{"compound": "amorphous InGaZnO4 (a-InGaZnO4)", "system": "Zn atom (bonded to 4 O; 2.48 Å from the defect) at interstitial H (charge +1; as a hydroxyl; nearest metals Zn at 2.4 Å, Zn at 2.5 Å, Zn at 2.5 Å, In at 2.7 Å and Ga at 2.9 Å)", "method": "DFT (r2SCAN)", "remark": "not checked against measurements; a learned potential made the glass; without the cell's charged background, about 0.2 eV higher per unit of positive charge; with the core hole its sign may differ", "ΔEB(Zn 1s, initial state) with respect to the pristine-film Zn average [eV]": -0.09, "initial-state contribution to the Zn 1s binding energy shift, referenced to the same atom with no defect present [eV]": 0.34}
{"compound": "amorphous oxide with a metal composition of In:Ga:Zn = 1:1:4", "system": "Zn atom (bonded to 4 O; 3.01 Å from the defect) at an O vacancy holding one H (charge +1; as H on metal; the missing O was bonded to 1 In and 2 Zn; nearest metals Zn at 1.8 Å, In at 2.0 Å, Zn at 3.0 Å, Zn at 3.1 Å and Ga at 3.1 Å)", "method": "DFT (r2SCAN)", "remark": "not checked against measurements; a learned potential made the glass; without the cell's charged background, about 0.2 eV higher per unit of positive charge; with the core hole its sign may differ", "ΔEB(Zn 1s, initial state) with respect to the pristine-film Zn average [eV]": 0.08, "initial-state contribution to the Zn 1s binding energy shift, referenced to the same atom with no defect present [eV]": 0.12}